Ti2NbMoN4 in P3m1 by DFT-PBE => density of states within about 0.4 eV of the Fermi level 0.547 states/eV per atom
FeS2, (001) film, about 8 Å thick by HSEsol => computed band gap 2.2 eV
MgCd2ZnS2O2 in Amm2 by DFT-PBEsol => electron effective mass 0.16 m_e
H12CrN4Cl2I in C2/m, neutral I-on-Cl antisite, 40-atom cell by DFT-PBEsol => net spin moment of the cell 6 μB, largest spin moment on one atom 2.857 μB
TiGeSi(010) surface in Imm2, d_slab = 7.0 Å by DFT-PBE => work function 4.3 eV
SiGe2N4(010) surface in P21/m, d_slab = 4.5 Å by DFT-PBEsol => electron affinity 5.5 eV
TaWS4 in P-3m1, Br substituting for S (site 4 of 4), 1 in 24 by PET-OMat-S (machine-learned potential) (remark: doubtful: it includes the strain energy of another functional's geometry) => substitution energy -0.1 eV
GeSi2 in P3m1, (11-20) surface, 3.9 Å film, hydrogen-capped by HSEsol => computed smallest direct gap 2.831 eV